compound & space group & case & functional & remark & ΔEf [eV per atom] \\
\hline
PtPd3 & Cmmm & - & PET-OMat-S (machine-learned potential) & - & 0.0 \\
NbVRu3Sn2 & R3m & - & r2SCAN meta-GGA & - & -0.3 \\
Sc₃TiSn₂N₂ & P3m1, trigonal & - & HSE06 hybrid DFT & - & -1.3 \\
Co₅Pt₂ & C2/m, monoclinic & - & PET-OMat-S (machine-learned potential) & - & -0.1 \\
Ga₃N₂P & R3, rhombohedral & - & r2SCAN meta-GGA & - & -0.4 \\
Mg₂Cd₂S₃Se & R3m, rhombohedral & - & HSE06 hybrid DFT & doubtful: it includes the strain energy of another functional's geometry & -1.1 \\
InAlB2As4 & I-42m & - & GGA-PBEsol & - & 0.1 \\
CdAlF₅ & Immm, orthorhombic & - & RPA@r2SCAN & - & -3.2 \\
BaIrSn & P4/nmm & - & SCAN & doubtful: it includes the strain energy of another functional's geometry & -0.5 \\
K₂Na₂PoS & P4/nmm, tetragonal & - & PET-MAD-S 1.6+D3(BJ) (machine-learned potential) & - & -1.2 \\
Ca₂Ni₃As & R3̄m, rhombohedral & - & HSE06 hybrid DFT & doubtful: it includes the strain energy of another functional's geometry & -0.4 \\
Hf₃Pd₂Sn₃ & P6̄2m, hexagonal & - & GGA-PBEsol & - & -0.6 \\
Ca2CrAs3 & P-1 & - & r2SCAN meta-GGA & - & -0.8 \\
Ba₂AlGeP & P2₁/m, monoclinic & - & DFT-LDA & - & -0.8 \\
FeNi₄Cu₃ & P4/mmm, tetragonal & - & MACE-MPA-0 (machine-learned potential) & - & 0.0 \\
Sn₂TiTe₆ & C2/m, monoclinic & - & MACE-MPA-0 (machine-learned potential) & doubtful: it includes the strain energy of another functional's geometry & -0.3 \\
BaSrLi2S2F2 & P4mm & - & SevenNet-0 (machine-learned potential) & - & -2.5 \\
Ba₃Mg₃CdAu₄ & Cm, monoclinic & - & GGA-PBEsol & - & -0.6 \\
ScTiZr₆ & P6̄m2, hexagonal & - & BEEF-vdW & - & 0.0 \\
RbCo₂O₃ & R3̄m, rhombohedral & - & PBE+U & - & -1.3 \\
RhNiCu5 & Cm & - & r2SCAN meta-GGA & - & 0.0 \\
HfTiAsSb & P3m1, trigonal & P3m1 site ordering, fraction of unlike pairs = 12% & r2SCAN meta-GGA & - & -0.8 \\
CoPd₃Ni₄ & P4/mmm, tetragonal & - & SevenNet-l3i5 (machine-learned potential) & - & 0.0 \\
WS₃ & P1̄, triclinic & - & rVV10 & - & -0.5 \\